Simulation summary

r2SCAN+rVV10 shifted to the HSE06 gap run on C2H3K2O5P (#14) finished: direct absorption edge (α = 1 μm⁻¹) = 7.02 eV, theoretical excess of the optical onset over the energy gap = 0.02 eV, direct absorption edge (α = 10 μm⁻¹) = 7.48 eV, direct contribution to the absorption coefficient at 589 nm = 0.00 per μm, photovoltaic efficiency limit of a 0.5 μm film from direct optical transitions = 0.0 %
DFT (r2SCAN) run on VTi4S8 (#12) finished: average Bader volume of Ti = 9.0 Å^3, average Bader volume of V = 10.3 Å^3, average Bader volume of S = 23.8 Å^3
DFT (r2SCAN) run on Heusler InZrPd2 finished: interband imaginary permittivity ε″ at 0.5 eV = 45, interband imaginary permittivity ε″ at 0.75 eV = 50, interband imaginary permittivity ε″ at 1 eV = 34, interband imaginary permittivity ε″ at 1.25 eV = 18, interband imaginary permittivity ε″ at 1.5 eV = 12, interband imaginary permittivity ε″ at 2 eV = 9.7
r2SCAN+rVV10 run on telluronevskite (Bi3TeSe2) (#164) finished: DOS at the Fermi level = 0.045 per eV per atom
DFT (r2SCAN) run on Ag9BS6 (#1) finished: elastic constant C44 = 14.1 GPa, elastic constant C55 = 10.2 GPa, elastic constant C66 = 17.7 GPa, elastic constant C14 = 1.3 GPa, elastic constant C15 = -0.6 GPa, elastic constant C16 = 3.6 GPa
r2SCAN+rVV10 run on PbH4S3O12 (#2) finished: nearest-neighbour H–O distance = 1.00 Å, nearest-neighbour S–O distance = 1.43 Å, nearest-neighbour Pb–O distance = 2.49 Å
DFT (r2SCAN) run on Au3Cu (#139) finished: bare Drude plasma energy = 7.82 eV, unscreened plasma energy (minimum over polarisation directions) = 7.50 eV, LSPR quality factor −ε′/ε″ (λ = 633 nm) = 1.4, solar absorptance α_s (opaque) = 22 %, luminous transmittance T_lum for a 10 nm thin film = 46 %, bandwidth of hyperbolic dispersion = 0.00 eV
r2SCAN shifted to the HSE06 gap run on Zn2BaAs2 (#164) finished: RI at 589 nm (polarization ⊥ c) = 4.19, refractive index n in the crystallographic c direction at λ = 589 nm = 4.28
hybrid DFT (HSE06) run on In2Zn5S8 (#119) finished: theoretical electronic band gap = 2.63 eV [experimental value: In2Zn5S8 (hexagonal): band gap 2.84 eV]
r2SCAN+U run on V4MgO10 (#25) finished: V 3d PDOS per atom integrated over occupied states = 2.9, barycentre of the filled part of the V 3d band referenced to the valence band edge E_v = -4.52 eV, O 2p PDOS per atom integrated over occupied states = 4.8, barycentre of the filled part of the O 2p band referenced to the valence band edge E_v = -4.17 eV
DFT (r2SCAN) run on B-type Sm2O3 finished: elastic constant C44 = 35.5 GPa, elastic constant C55 = 66.8 GPa, elastic constant C66 = 88.0 GPa, elastic constant C15 = 20.3 GPa, elastic constant C25 = 18.8 GPa, elastic constant C35 = -2.8 GPa
r2SCAN+rVV10 run on C7H10N2O2 (P-1) finished: elastic constant C44 = 14.7 GPa, elastic constant C55 = 7.6 GPa, elastic constant C66 = 5.5 GPa, elastic constant C14 = -0.8 GPa, elastic constant C15 = -0.1 GPa, elastic constant C16 = -0.4 GPa